DFT results

- titanium vanadium molybdenum nitride (TiVMo2N4) (P-6m2, no. 187), F atom occupying a N lattice site (next to 3 Mo and 3 V), 1/16 substitution: r²SCAN DOS near E_F (about ±0.4 eV) 0.417 states/eV per atom
- iridium nickel oxide (IrNiO4), slab model of the (001) surface, approximately 10 Å thick, indexed in the ordered unit cell, with N on the outermost O sites: GGA-PBEsol vacuum work function 5.87 eV
- aluminum tin telluride (Al2SnTe) (I-42d, no. 122), neutral Al on the Te site, cell size N_atoms = 32: PBEsol+D3 (remark: doubtful: the moment doesn't fit the electron count, so bands are partly filled on this k-mesh) theoretical largest energy gap near the Fermi level 0.262 eV, theoretical highest occupied to lowest unoccupied eigenvalue gap 0.000 eV
- Mg2OS (Pmmn, no. 59), Po atom occupying a S lattice site, 1/8 substitution: PET-MAD-S 1.6+D3(BJ) (machine-learned potential) ΔE_sub 3.42 eV
- molybdenum tungsten aluminum oxide (MoW2Al3O12) (C2/m, no. 12): r²SCAN crystal density 6.801 g/cm3, avg. NN distance r_NN 1.895 Å, lattice parameter a 8.501 Å, cell length b 6.675 Å, c-axis length 6.947 Å, β (conventional cell) 114.2 °
- Nb2FePtSn2 intermetallic (I-42d, no. 122), neutral vacant Nb site, cell size N_atoms = 24: MS1 theoretical highest occupied to lowest unoccupied eigenvalue gap 0.000 eV
- Sc3Rh2Al intermetallic (P4/mmm, no. 123), (110) surface plane, film 9.1 angstroms in thickness: HSE06 (remark: doubtful: it includes the strain energy of another functional's geometry) γ_surf 1.60 J/m^2
- ordered Mg0.2Cd0.8S0.4Se0.6 (Cm, no. 8), P atom occupying a S lattice site (next to 4 Cd), 1/6 substitution: GGA-PBEsol ΔE_sub 2.24 eV